Simulation summary

YAl₄BN₆ (space group P3m1, #156) by revPBE (remark: doubtful) => orientationally averaged effective hole mass (harmonic average) 0.988 m_e
Al2AsSb (space group R3m), +1.5% biaxial strain in the (0001) plane by MACE-MPA-0 (machine-learned potential) => lowest q = 0 optical phonon frequency ν_opt (minus sign if imaginary) 59.68 1/cm
TaMo3S8 (space group P-6m2), +3% biaxial strain in the (0001) plane by PBE+D3(BJ) => mean density of states in a window of roughly ±0.4 eV centred on E_F 0.182 states/eV per atom, strain energy 24.16 meV per atom, half-trace of the in-plane stress tensor (compression negative) 7.356 GPa
P₂Pd (space group I4/mmm, #139) by r2SCAN+rVV10 (remark: without LO-TO splitting) => ω_max(Γ) 220 1/cm
Ca₅Fe₂Sb₆ (space group Pbam, #55) by GGA-PBE => cell length a 12.23 Å, lattice parameter b 14.02 Å, c 4.371 Å
MgSiAs₂O₈ (space group Amm2, #38), -1% uniaxial strain parallel to [010] by HSE06@PBE => calculated band gap E_g 4.21 eV
Ti₂TaCu₃ (space group P3m1, #156), pressure: 15 GPa by LDA => mean density of states in a window of roughly ±0.2 eV centred on E_F 0.938 states/eV per atom
In₂NS (space group R3̄m, #166) by PET-OMat-S (machine-learned potential) => elastic constant C44 40.84 GPa, VRH Poisson's ratio 0.295, isotropic aggregate V_P 4.708 km s⁻¹, shear sound speed (polycrystalline) 2.540 km s⁻¹, Debye characteristic temperature from elastic data 325.2 K